| Compound | Space group | measured | Theory | Result |
|---|---|---|---|---|
| Cs2CuO2 | Immm | - | r2SCAN+U | ρ_calc 4.58 g cm⁻³; signed distance to the hull of all other phases (positive above) 56 meV per atom |
| Nb2VO4 | Pnnm | - | r2SCAN+U | ρ_calc 6.20 g cm⁻³; signed distance to the hull of all other phases (positive above) 8 meV per atom |
| Ni7VO8 | Fm-3m | - | r2SCAN+U | ρ_calc 6.58 g cm⁻³; signed distance to the hull of all other phases (positive above) 69 meV per atom |
| V2Al2C | R-3m | - | DFT (r2SCAN) | ρ_calc 4.36 g cm⁻³; signed distance to the hull of all other phases (positive above) 42 meV per atom; E_coh per atom 5.29 eV atom⁻¹; DOS(E_F) 0.47 per eV per atom |
| CaB2O4 | Pbcn | density = 2.702 g/cm³ (I) | r2SCAN+rVV10 | ρ_calc 2.76 g cm⁻³; signed distance to the hull of all other phases (positive above) 26 meV per atom; E_coh per atom 6.69 eV atom⁻¹ |
| Ni4SiB | P4/nbm | - | DFT (r2SCAN) | ρ_calc 7.76 g cm⁻³; signed distance to the hull of all other phases (positive above) 106 meV per atom; E_coh per atom 5.23 eV atom⁻¹; DOS(E_F) 0.49 per eV per atom |
| Ca2TaNbN4 | P2/m | - | DFT (r2SCAN) | ρ_calc 7.05 g cm⁻³; signed distance to the hull of all other phases (positive above) 38 meV per atom; DOS(E_F) 0.35 per eV per atom |
| YbMg8V3O12 | P-3m1 | - | r2SCAN+U | ρ_calc 5.01 g cm⁻³; signed distance to the hull of all other phases (positive above) 55 meV per atom |